Calculations on ScAs$_{3}$S$_{6}$ (space group P2$_{1}$/m) with r2SCAN+rVV10 yield a net spin moment of 0.00 Bohr magnetons per atom.
With DFT-r2SCAN, we obtain for Mg$_{3}$MnO$_{4}$ (space group R$\bar{3}$m) an atomic volume of 9.7 Å3/atom.
Calculations on Ac$_{4}$NiMn$_{3}$O$_{12}$ (space group R$\bar{3}$) with r2SCAN+U yield a computed energy band gap of 0.54 eV.
With DFT-PBEsol, we obtain for Nb$_{2}$MnB$_{2}$ (space group P4/mbm) a B$_{0}$ of 279 GPa.
With DFT-r2SCAN, we obtain for the (0001) face of NiNb$_{3}$S$_{6}$ (space group P6$_{3}$22) a surface energy of 0.55 J/m².
With r2SCAN+U, we obtain for lithium nickel phosphate (LiNiPO$_{4}$) (space group Cc) a net spin moment of 0.00 Bohr magnetons per atom.
With r2SCAN+rVV10, we obtain for CoTe (space group P63/mmc) a formation energy per atom of -0.06 eV/atom. Experiment gives it a formation enthalpy of -38 kJ/mol, or -0.197 eV/atom (298 K).
Calculations on Zr$_{2}$TiO$_{6}$ (space group P2$_{1}$2$_{1}$2$_{1}$) with DFT-r2SCAN yield a density of 5.28 g/cc, a decomposition energy (negative if stable) of 58 meV per atom and a cohesive energy (E$_{coh}$) of 7.22 eV/atom.